Calculated properties

B3 aluminum phosphide, aluminum vacancies, charge -3 by PBEsol (partly with r2SCAN force constants) + T-matrix (remark: not checked against measurements; the defect's scattering is probably a little low; a charged defect's resonance can depend on the cell's size; the change in the bonds probably reaches beyond the atoms calculated; a lower structure may have been missed; this charge state may not be the stable one) → frequency of the lowest phonon-scattering resonance, sharp or broad, determined from scattering phase shifts 4.5 THz
Au at the Σ13 symmetric tilt grain boundary of fcc Cu with boundary plane (320) and tilt axis [001], substituting for Cu 2.7 Å from the boundary plane, one solute atom per 0.69 nm² by r2SCAN (remark: this method missed its lab check) → impurity segregation energy with respect to the substitutional position in bulk Cu (negative = attractive) -0.17 eV
diamond cubic Si (space group Fd-3m), Al on Si's site next to Bi on Si's site, in its lowest form at each charge by DD-r2SCAN → defect relaxation volume for q = 0 19.6 Å^3, slope of the defect formation energy versus biaxial strain in the (001) plane (tensile positive) for charge state 0 -153 meV/%, lowest slope of formation energy vs. tensile strain among defect orientations, uniaxial stress along [110], charge 0 -76 meV/%, highest slope of formation energy vs. tensile strain among defect orientations, uniaxial stress along [110], charge 0 -68 meV/%
B3-type AlN with cation-site occupancies of 16.7% Li and 16.7% P, stress-free, one quasi-random Al32Li8P8N48 cell by LDA (remark: not checked against measurements) → unit-cell dimension a 4.301 Å
gas-phase DEA reaction WF₅(SH) + e⁻ → WF₄(SH) + F⁻ by CCSD(T)//ωB97X-D3(BJ) (remark: not checked against measurements; some of this molecule's thresholds have a large triples correction) → thermochemical threshold Eth(0 K) 0.81 eV
cubic lanthanum oxide (space group Ia-3), Arᵢ, with the pure elements as reservoirs by rev-vdW-DF2 with HSE06 band edges (remark: a lower state may be missing; not checked against measurements) → defect formation energy E^f for a mid-gap Fermi level 2.60 eV, equilibrium charge state for a mid-gap Fermi level 0.00 e
reaction Ni(iPr-dad)* → Ni(CH3CH(CH3)NCHCHNC(CH3)CH3)* + H* on Ni/Si-terminated NiSi(010) (axes b < a < c), iPr-dad: 1,4-diisopropyl-1,4-diazabutadiene by harmonic transition-state theory on r2SCAN+rVV10//rev-vdW-DF2 (remark: the same calculation in rev-vdW-DF2 missed its lab check on barriers; the surface itself rearranges) → log10 of the rate constant of the forward reaction in s⁻¹ at 200 °C 6.7, log10 of the rate constant of the forward reaction in s⁻¹ at 300 °C 7.7, log10 of the rate constant of the forward reaction in s⁻¹ at 400 °C 8.4
Ta on Hf's site beside a vacancy of S in free-standing monolayer 1T-HfS2 by r2SCAN+rVV10 (remark: such values missed their lab check) → trap level Et − Ev (2+/+) 0.86 eV, trap depth Ec − Et (2+/+) 0.77 eV, charge-state transition energy E(+2/+1) on the absolute vacuum scale -5.85 eV, trap level Et − Ev (+/0) 1.31 eV, trap depth Ec − Et (+/0) 0.31 eV, charge-state transition energy E(+1/0) on the absolute vacuum scale -5.39 eV
hydroxylated HfO₂ (monoclinic) (-111), 2.3 terminal + 2.3 bridging OH/nm^2, reaction O-Si(OEt)3* + H2O → O-Si(OH)(OEt)2* + EtOH (co-reactant's ligand exchange; following O-H* + Si(OEt)4 → O-Si(OEt)3* + EtOH; the grafted Si is bonded to two O of the surface), 1.31 nm² cell by transition-state theory on rev-vdW-DF2//r2SCAN+rVV10 (remark: r2SCAN+rVV10 missed its lab check on barriers; a higher saddle may lie on the way; the barrier may be largely the molecule's release from another site) → log10(rate/s⁻¹) per free site from the gas at 1 Torr, 300 °C -2.1, log10(rate/s⁻¹) per free site from the gas at 1 Torr, 400 °C -1.5, lg(k/s⁻¹), adsorbed state → TS, at 100 °C -8.3, lg(k/s⁻¹), adsorbed state → TS, at 200 °C -3.8, lg(k/s⁻¹), adsorbed state → TS, at 300 °C -0.9, lg(k/s⁻¹), adsorbed state → TS, at 400 °C 1.2
amorphous InGaZnO4 (cooled at 270 K/ps), O atom (bonded to 1 In and 3 Zn; 3.78 Å from the defect) at two interstitial H from a split H2 (charge 0; as one H on metal and a hydroxyl; the metals nearest to either H are Zn at 1.7 Å, In at 2.1 Å, Zn at 2.5 Å, Zn at 2.5 Å and In at 2.7 Å) by r2SCAN (remark: not checked against measurements; a learned potential made the glass; with the core hole its sign may differ) → initial-state O 1s binding energy relative to the average for oxygen in the defect-free film 0.19 eV, initial-state O 1s core-level shift (CLS) from the same atom's binding energy in the pristine structure 0.26 eV
C interstitial (C_i) near the interface, nitrided SiO₂ on 4H-SiC polar faces, 5.5 Å into the amorphous SiO2 from interface 1, the Si face, (0001), of 4H-SiC against nitrided SiO2, bonded to 1 O + 1 Si at charge +2, bonded to 1 O + 2 Si at charge -1, Fermi level at the VBM of 4H-SiC, against graphite by r2SCAN (remark: one site in one model; not checked against measurements) → formation energy of the +1 charge state 4.18 eV
non-crystalline In–Ga–Zn oxide with [In]:[Ga]:[Zn] = 1:2:1, O atom (bonded to 1 In, 1 Ga and 1 Zn; 3.54 Å from the defect) at an O vacancy (charge +2; the missing O was bonded to 2 In, 1 Ga and 1 Zn; nearest metals In at 2.3 Å, In at 2.5 Å, Ga at 2.5 Å, Zn at 2.5 Å and In at 3.3 Å) by HSE06 on r2SCAN geometries (remark: such values missed their lab check; a learned potential made the glass) → ¹⁷O QCC (C_Q) 3.63 MHz
the gas-phase dissociative ionization e⁻ + SbCl3(PMe3) → SbCl3 + PMe3⁺ + 2 e⁻ by B2GP-PLYP-D3(BJ)//ωB97X-D3(BJ) (remark: not checked against measurements) → thermochemical threshold Eth(0 K) 8.43 eV
single Ni adatom at an A step (with a square microfacet) of Ir(111) by r2SCAN+rVV10 (remark: this method missed its lab check on barriers; functionals disagree on its spin) → energy barrier for adatom hops across the upper terrace 0.243 eV, edge-diffusion activation barrier at the lower step edge (hop mechanism) 0.814 eV, hopping barrier for interlayer transport down the step, measured from the upper-edge site 0.397 eV, Ehrlich-Schwoebel (ES) barrier, hopping mechanism, as descent saddle minus terrace saddle 0.123 eV, Ea for step descent by exchange (initial state at the upper step edge) 0.934 eV, Ehrlich–Schwoebel barrier for exchange (step-descent saddle energy minus terrace saddle energy) 0.660 eV
θ-alumina (space group C2/m), Pdᵢ migration, path: the lowest for long-range travel along one line, charge +2 by r2SCAN (remark: a rival form or path lies close; a doubtful electronic state; it may have changed its form; not checked against measurements) → diffusion barrier at -2% equibiaxial strain in the (001) plane 1.641 eV
process SiF₃(SiH₂SiH₃) + H₂O → SiF₃(OH) + Si₂H₆ in the aqueous phase, undissociated molecules at 1 mol/L in pure water, no explicit solvent by ωB97M-V/SMD//B3LYP-D4 (remark: checked against only a few measurements) → change in Gibbs energy on reaction at 25 °C -117.0 kJ/mol, electronic energy difference ΔEel (products minus reactants) -97.8 kJ/mol
Ge on Ga's site with added H near the interface of Al2O3 on cation-terminated In0.5Ga0.5As(001), 3.6 Å into the In0.5Ga0.5As from interface 1, the upper cation-terminated (001) face of In0.5Ga0.5As against Al2O3 by r2SCAN (remark: one site in one model; the passivant doesn't stay bonded at the defect; includes a wider rearrangement of the stack; not checked against measurements) → H binding energy Eb (free-atom reference, EF at the In₀.₅Ga₀.₅As VBM, positive = bound) 1.72 eV, binding energy relative to an isolated H atom with the Fermi level at midgap of In₀.₅Ga₀.₅As (positive = bound) 1.63 eV, binding energy relative to an isolated H atom with the Fermi level at the conduction band minimum of In₀.₅Ga₀.₅As (positive = bound) 1.53 eV
a shorted capacitor of wurtzite Al0.67Sc0.33N (0001) on Pt(111) and under Pd(111), 8 cation planes thick, ordered alloy with zigzag chains of the rarer cation, fcc Pt and fcc Pd strained to fit the film, abrupt single-domain model by TASK on r2SCAN+rVV10 geometries (remark: not checked against measurements; such voltages were far off in lab checks, mostly with the wrong sign) → built-in potential difference at zero D field (electron SBH, top minus bottom) -0.08 V
decomposition of SiH₃N(CH₃)₂* to SiH₂N(CH₃)₂* + H* on Ru/Si-terminated RuSi(110) in the CsCl structure type, preloaded with 7.2 Cl/nm², 0.97 nm² cell by rev-vdW-DF2 (remark: this method missed its lab check on clean surfaces' barriers; the surface itself rearranges; the layer rearranges into a higher form than its reference, and a lower one may exist; the barrier may be too high, as the path starts above the reactants' lowest state) → activation energy (Ea) relative to the adsorbed reactant state 0.55 eV
the aqueous conversion of [Cd(C5H7O2)(OH)(H2O)2] (distorted trigonal bipyramidal, singlet, ligand bound by 2 carbonyl O) to [Cd(C5H7O2)(OH)(H2O)] (tetrahedral, singlet, ligand bound by 2 carbonyl O), balanced by liquid water; ligand, in any protonation state: acetylacetonate by LC-ωPBE-D3(BJ)/SMD//B3LYP-D4 with no outer waters (remark: not checked against measurements) → standard Gibbs energy change (ΔG°, 25 °C) -5.2 kJ/mol
GaAs (space group F-43m), ordered alloy with B on 1 of 8 Ga sites, neutral Ga7BAs8 cell of symmetry F-43m, in tension along [111], other stresses relaxed by r2SCAN (remark: not checked against measurements; the structure may change to another form before the highest stress; the functionals may not fail in the same way; earlier instabilities weren't tested; the guest probably rearranges at a first, lower peak) → ideal tensile strength (a later, higher peak of the true stress) 11.3 GPa
C-type (bixbyite) In₂O₃(111) without adsorbates, S atom (in SH; bonded to H, and to 2 In of the surface) of reacted H2S (split into SH (on In) and H (on O)), coverage 0.56 per nm² by HSE06 ΔSCF on r2SCAN+rVV10 geometries (remark: its lab check passed, but had no case like this; other products may be lower) → S 2p3/2 core ionization energy (relative to the vacuum level of the surface with no adsorbate, calibrated using one experimental peak) 167.35 eV
4H-SiC(0001) passivated with one OH group per surface silicon, band of the Si-O stretch of OH bonded to Si (the higher in wavenumber of 2 such; one mode per cell) at the reacting site after the step O-H* + Hf(NMe2)4 → O-Hf(NMe2)3* + HNMe2, 1.0 nm² cell by rev-vdW-DF2 (remark: an idealized termination; the product may have lower forms) → harmonic vibrational wavenumber ν̃ 883 cm⁻¹
P occupying a subsurface interstitial site under the tetragonal MoSi₂(110) surface with mixed Mo/Si termination, 1.9 P atoms/nm², most stable site 2.15 to 4.3 Å deep by rev-vdW-DF2 (remark: this method missed its lab check on pure metals; metastable, as a structure with a displaced host atom lies over 1 eV lower) → formation energy of absorbed P from gas-phase PH₃ with 3/2 H₂(g) as by-product (negative means exothermic) 4.87 eV, E − E(P on surface) 6.60 eV